Simulation summary

KLiAu₂S₂ (010) surface (Amm2, orthorhombic), 8.8 Å film by DFT-PBE (remark: doubtful: the cells may differ in a second way, such as a distortion that only some of them made, so their differences needn't come from the stated change) -> mean distance to the closest neighbouring atom 2.489 angstrom, film thickness measured between the outermost atomic centers 6.599 angstrom, minimum interatomic distance 2.316 angstrom
In₃NPAs (112̄0) surface (P3m1, trigonal), 4.0 Å film by DFT-PBEsol -> mean distance to the closest neighbouring atom 2.293 angstrom, film thickness measured between the outermost atomic centers 3.107 angstrom, minimum interatomic distance 2.064 angstrom
WMoO₆ (Amm2, orthorhombic), nanosheet, 2 layers by rev-vdW-DF2 -> mean distance to the closest neighbouring atom 1.811 angstrom, separation of the outermost nuclei along the surface normal 13.64 angstrom, mean interlayer distance 7.260 angstrom
VTaC₂ (112̄0) surface (R3̄m, rhombohedral), 7.7 Å film by DFT-PBE -> mean distance to the closest neighbouring atom 2.065 angstrom, film thickness measured between the outermost atomic centers 6.213 angstrom, minimum interatomic distance 1.952 angstrom